Simulation summary

Ga6AlAs6Sb in Cm, +0.8% biaxial strain in the (001) plane by PBEsol → longest center-to-vertex distance in the Ga coordination polyhedron 2.626 Å, out-of-plane strain ε⊥ for the (001) orientation -0.610 %
InGa2P3 in Imm2, at p = 4 GPa by PBEsol → longest center-to-vertex distance in the Ga coordination polyhedron 2.336 Å, ΔV/V0 -4.511 %